Computed values

monoclinic (P21/c) Hf0.5Zr0.5O2 with Al on 6.25% of cation sites and Cl on 3.12% of anion sites, cell and ions relaxed to zero stress, single Hf15Zr15Al2O62Cl2 SQS cell
functional: r2SCAN+rVV10
mean Born effective charge of Al: 3.34 e
mean Born effective charge of Hf: 5.14 e
mean Born effective charge of Zr: 5.22 e
mean Born effective charge of O: -2.58 e
mean Born effective charge of Cl: -1.09 e

gaseous RhCl(PF3)2, name: chlorobis(trifluorophosphine)rhodium
functional: G0W0@ωB97X-D3(BJ)//ωB97X-D3(BJ)
remark: not checked against measurements
binding energy of occupied level 7 (counted from the highest, with levels of like energy grouped): 12.4 eV
binding energy of occupied level 8 (counted from the highest, with levels of like energy grouped): 14.6 eV
binding energy of occupied level 9 (counted from the highest, with levels of like energy grouped): 14.7 eV
binding energy of occupied level 10 (counted from the highest, with levels of like energy grouped): 16.5 eV
binding energy of occupied level 11 (counted from the highest, with levels of like energy grouped): 16.9 eV
binding energy of occupied level 12 (counted from the highest, with levels of like energy grouped): 17.2 eV

α-AlF3(01-12) carrying one AlF3 adspecies, reaction Al* + 3 F* + NH3(g) → AlF2(NH2)(g) + HF(g) at the added Al atom (originally bonded to 5 F), A = 1.92 nm² per surface cell
functional: ωB97M-V//r2SCAN+rVV10
remark: r2SCAN+rVV10 missed its lab check on which materials etch
overall reaction energy per atom removed: 4.14 eV

Ge(100)-(2×1), with one H on each dimer atom, after adsorbing 0.8 O per nm², reaction O(g) → O(surface), 1.28 nm² cell
functional: RPBE//r2SCAN+rVV10
remark: r2SCAN+rVV10 missed its lab check on metals
mean reaction energy (from zero up to this coverage): -5.11 eV